Simulation summary

* Bi2S3, sheet: DFT (LDA) EA 4.69 eV
* Bi2SeTe2, sheet: BLYP EA 4.18 eV
* CrFeBr6, sheet, +1.6% biaxial strain in its plane: rSCAN (remark: not the ground state) EA 6.04 eV
* ScSbSeTe2, sheet, on the lattice of AsSbSeTe2: hybrid DFT (HSE06) EA 3.95 eV
* ZrPtS4, sheet: DFT (r2SCAN) EA 5.33 eV
* GeSSe, sheet, on the lattice of HfSSe: DFT (PBEsol) (remark: doubtful) EA 6.18 eV
* chromium(III) oxychloride (CrOCl), sheet: DFT (PBE) EA 4.94 eV
* In4TeSeS2, sheet, +2% uniaxial strain in its plane, at right angles to a shortest lattice vector, other dimensions held: HSE06@PBE (remark: doubtful) EA 4.35 eV
* ordered SnS1.5Se0.5, sheet: HSE06@PBE (remark: doubtful) EA 4.89 eV
* GaAlO3, sheet: DFT (PBEsol) (remark: doubtful) EA 6.96 eV
* SnGeSb4Te8, sheet: DFT (PBEsol) EA 4.21 eV
* TiSnS4, sheet, +1.2% biaxial strain in its plane: DFT (r2SCAN) EA 6.43 eV
* InGaS2, sheet, +1% uniaxial strain along a shortest lattice vector, other dimensions held: PBE0@PBE EA 3.89 eV
* ordered HfS1.5Se0.5, sheet: hybrid DFT (HSE06) EA 4.90 eV
* Hf3S5Se, sheet, +0.75% biaxial strain in its plane: DFT (PBEsol) EA 5.12 eV
* bismuth chloride (BiCl3), sheet, -0.8% uniaxial strain in its plane, at right angles to a shortest lattice vector: DFT (PBE) EA 4.42 eV
* CrBr3, sheet, +0.5% biaxial strain in its plane: DFT (PBE) EA 4.78 eV
* WMoS3Se, sheet, -0.8% uniaxial strain in its plane, at right angles to a shortest lattice vector: DFT (PBEsol) (remark: doubtful) EA 4.05 eV
* tungsten ditelluride (WTe2), sheet, -3% uniaxial strain along a shortest lattice vector: DFT (PBE) EA 3.45 eV
* molybdenum trisulfide (MoS3), sheet, +0.75% uniaxial strain along a shortest lattice vector: DFT (PBE) (remark: doubtful: the cells may differ in a second way, such as a distortion that only some of them made, so their differences needn't come from the stated change) EA 5.39 eV
* SbInSe2Te, sheet, +0.5% biaxial strain in its plane: PBE+D3 (remark: doubtful) EA 4.98 eV
* CdMnCl4, sheet: PBE+U EA 3.61 eV
* Sb2Te2Se, sheet, +4% biaxial strain in its plane: r²SCAN+D4 EA 4.47 eV
* SnPt2SSe5, sheet, +1% uniaxial strain in its plane, at right angles to a shortest lattice vector, other dimensions held: DFT (PBEsol) (remark: doubtful) EA 4.58 eV
* antimony(III) telluride (Sb2Te3), sheet: DFT (PBE) EA 4.36 eV
* tellurium monoiodide (TeI), sheet, -1.5% biaxial strain in its plane: PBE+D3 EA 4.29 eV
* ordered Bi2Te1.5Se1.5, sheet, +1.5% biaxial strain in its plane: r²SCAN+D3(BJ) EA 4.94 eV
* CdSeMoO6, sheet, +1.5% biaxial strain in its plane: rSCAN EA 5.22 eV
* GaGe2SbS5, sheet: SCAN (remark: doubtful) EA 4.44 eV
* GaInSb2Te6, sheet: DFT (PBE) (remark: doubtful) EA 4.58 eV
* InTaS2Se2, sheet: DFT (r2SCAN) (remark: doubtful) EA 5.31 eV
* InGaSSe, sheet: DFT (PBE) (remark: doubtful) EA 4.61 eV